Simulation summary

We ran r2SCAN+rVV10 on one Xe atom in hydrogenated amorphous SiCN with 39 atomic percent hydrogen (simulated as Si36N22C28H54) (at one cell's bottleneck, centred 0.98 Å from the nearest atom of the undisturbed glass, closest contact Xe to H 2.59 Å, at the transition state) (remark: the glass is a bond-switching model) and found that its harmonic wavenumber of the guest with the glass held still (highest mode) is 120 cm-1 and its harmonic wavenumber of the guest with the glass held still (2nd highest mode) is 100 cm-1. When one Ne atom in amorphous silicon oxycarbide with 9% C and no H (modelled as Si42C10O64) (at one cell's lowest site, centred 3.03 Å from the nearest atom of the undisturbed glass, closest contact Ne to O 3.04 Å, at rest) is calculated with r2SCAN+rVV10 (remark: the glass is a bond-switching model), the harmonic wavenumber of the guest with the glass held still (highest mode) is 70 cm-1, the harmonic wavenumber of the guest with the glass held still (2nd highest mode) is 50 cm-1 and the harmonic wavenumber of the guest with the glass held still (3rd highest mode) is 40 cm-1. We ran r2SCAN+rVV10 on one CH4 molecule in phosphosilicate glass with one P to eight Si (modelled as Si32P4O74) (at one cell's lowest site, centred 2.77 Å from the nearest atom of the undisturbed glass, closest contact H to O 2.48 Å, at rest) (remark: the glass is a bond-switching model) and found that its harmonic wavenumber of the guest with the glass held still (13th highest mode) is 180 cm-1, its harmonic wavenumber of the guest with the glass held still (14th highest mode) is 140 cm-1 and its harmonic wavenumber of the guest with the glass held still (15th highest mode) is 100 cm-1. When one He atom in SiO2 (amorphous) (at one cell's bottleneck, in a ring of 9 Si and 9 O atoms, centred 2.24 Å from the nearest atom of the undisturbed glass, closest contact He to O 2.34 Å, at the transition state) is calculated with r2SCAN+rVV10 (remark: a learned potential made the glass), the harmonic wavenumber of the guest with the glass held still (highest mode) is 450 cm-1 and the harmonic wavenumber of the guest with the glass held still (2nd highest mode) is 210 cm-1.